* trigonal AlPd$_3$Zn$_2$ (space group #164): r2SCAN mean Bader basin volume (Pd) 18.3 Å³, mean Bader basin volume (Zn) 11.2 Å³, mean Bader basin volume (Al) 6.7 Å³
* orthorhombic Hf(SO$_4$)$_2$·4H$_2$O (space group #70): r2SCAN+rVV10 mean Bader basin volume (Hf) 9.5 Å³, mean Bader basin volume (H) 1.5 Å³, mean Bader basin volume (S) 3.4 Å³, mean Bader basin volume (O) 14.5 Å³
* Li2Mn2Si4O11 (space group P-1): r2SCAN+U mean Bader basin volume (Li) 3.5 Å³, mean Bader basin volume (Mn) 10.1 Å³, mean Bader basin volume (Si) 2.8 Å³, mean Bader basin volume (O) 16.2 Å³
* tetragonal Pt$_3$RhZn$_4$ (space group #123): r2SCAN mean Bader basin volume (Rh) 16.1 Å³, mean Bader basin volume (Pt) 18.3 Å³, mean Bader basin volume (Zn) 10.0 Å³
* monoclinic HoNbO$_6$Sr$_2$ (space group #14): r2SCAN mean Bader basin volume (Sr) 16.5 Å³, mean Bader basin volume (Ho) 12.6 Å³, mean Bader basin volume (Nb) 8.8 Å³, mean Bader basin volume (O) 14.3 Å³
* PdAgAu4 (space group P-1): r2SCAN mean Bader basin volume (Pd) 15.5 Å³, mean Bader basin volume (Ag) 15.3 Å³, mean Bader basin volume (Au) 17.9 Å³
* monoclinic Al$_4$Fe$_3$ (space group #12): r2SCAN mean Bader basin volume (Fe) 19.4 Å³, mean Bader basin volume (Al) 9.0 Å³
* monoclinic BeCl$_6$Zn$_2$ (space group #15): r2SCAN+rVV10 mean Bader basin volume (Zn) 12.2 Å³, mean Bader basin volume (Be) 1.8 Å³, mean Bader basin volume (Cl) 31.3 Å³